First-principles data

MgNiO2 (Fd-3m, no. 227) / MACE-MPA-0 (machine-learned potential) / aggregate compressional wave velocity VP 7.882 km/s / transverse elastic wave velocity in the polycrystal 4.604 km/s / Debye temperature from elastic wave velocities 713.4 K
CsGaS2-mC16 (C2/c), -1% uniaxial strain along [010] / HSE06@PBE / calculated bandgap 4.05 eV
W3Re (P4/mmm, no. 123) / rSCAN / ΔHf 0.02 eV per atom
fcc cobalt / vdW-DF / compression modulus 180 GPa; vs measured: bulk modulus = 187 GPa (fcc)
Zn2SnGeO6 (R3) / GGA-PBE / compression modulus 179 GPa
Zr2Nb2CrC5 (R-3m, no. 166) / revPBE (remark: doubtful) / atomic volume 11.5 Å3/atom
Li2Be2CSe (P4mm, no. 99) / r2SCAN+D4 / electron effective mass 0.72 mₑ
Zn2GaAl3O8 (Cm) / PBE0@PBE / calculated bandgap 5.19 eV